Calculated properties

Task: estimate the HSE result for Na2PbI4 (Cmmm).
Answer: computed band gap 3.61 eV